* sulfur vacancy with an added fluorine atom near the interface of amorphous HfO$_{2}$ deposited on monolayer WS$_{2}$, 1.5 Å into the monolayer WS2 from interface 1: HISS (remark: one site in one model; shallow levels aren't counted; includes a wider rearrangement of the stack; its depth differs with its charge) stable charge with the Fermi level at the VBM of monolayer WS2 1 e, stable charge with the Fermi level at the CBM of monolayer WS2 -2 e